Computed values

Q: What does PBEsol on HSE06 geometries give for the (In_Ga + Fe_Ga) complex in wurtzite gallium(III) nitride (charge +1, spin 2, about Cs symmetry, nucleus: Fe with 4 N at 1.89 to 1.94 Å, part of the defect and with the most spin) (remark: transition-metal guests' couplings missed their lab check; the orbital term is left out, and may be large)?
A: The ⁵⁷Fe isotropic HFC constant is -11.3 MHz and the anisotropic ⁵⁷Fe hyperfine coupling constant b (A∥ = a + 2b) is 1.66 MHz.

Task: estimate the HSE06 hybrid DFT result for the (Hᵢ + Fe_Ga) complex in beta-gallia (charge 0, spin 2, on the Ga site with 6 O at a mean 2.00 Å, about C1 symmetry, nucleus: Fe with 6 O at 1.99 to 2.30 Å, part of the defect and with the most spin) (remark: transition-metal guests' couplings missed their lab check; the orbital term is left out, and may be large).
Answer: ⁵⁷Fe isotropic HFC constant -19.8 MHz and anisotropic ⁵⁷Fe hyperfine coupling constant b (A∥ = a + 2b) 5.90 MHz